DFT results

| Formula | Symmetry | Theory | Remark | Excess enthalpy over a mechanical mixture of Pmn21 Zn$_2$SeS and Pmn21 Cd$_2$SeS [meV atom⁻¹] |
|---|---|---|---|---|
| Zn$_3$CdSe$_2$S$_2$ | Pm | revPBE+D3 | doubtful: it includes the strain energy of another functional's geometry | 8.403 |